crystal & system & functional & remark & result \\
\hline
4H-SiC & $\mathrm{Ti_{i}}$ defect, 4H, q = +2, S = 2/2, phonon–free-carrier scattering neglected, isotropic average & HSE06 (partly with r2SCAN force constants) + T-matrix and Boltzmann transport & the same calculation in r2SCAN missed its lab check on dopants that give free carriers; the defect's scattering is probably a little low; leaves out scattering by the defect's spin or reorientation; from a small supercell, whose images affect the defect strongly & concentration of defects at which the phonon thermal conductivity at 300 K falls by 10% 6.1e+18 cm^-3; concentration of defects at which the phonon thermal conductivity at 300 K falls by 50% 9.5e+19 cm^-3 \\
amorphous indium zinc oxide with an atomic In:Zn ratio of 1:3 & Zn atom (bonded to 4 O at 1.94 to 2.07 Å) (the lower in coupling of 2 such), pristine, quenched model 5 & HSE06 on r2SCAN geometries & such values missed their lab check; a learned potential made the glass & ⁶⁷Zn NMR quadrupolar coupling parameter C_Q -16.1 MHz \\